FeNi5Al2(010) slab (Pbam, no. 55) by r²SCAN => surface energy 2.40 J/m²
Mn6AlSi(100) slab (P4/mmm, no. 123) by r²SCAN => surface energy 1.98 J/m²
Zr2GeTe(0001) slab (R3m, no. 160) by r²SCAN => surface energy 1.12 J/m²
Sc8ZrN6 (R-3), (0001) surface by r²SCAN => surface energy 1.58 J/m²
Ca35PdN12Te18(1-20) slab (P1, no. 1) by r²SCAN => surface energy 0.62 J/m²
Ba17HgCr12S36 (P1), (01-1) surface by r²SCAN (remark: may be polar) => surface energy 0.64 J/m²
TiRe (Pm-3m), (110) surface by r²SCAN => surface energy 2.92 J/m²
tantalum phosphide(110) slab (I41md, no. 109) by r²SCAN => surface energy 2.47 J/m²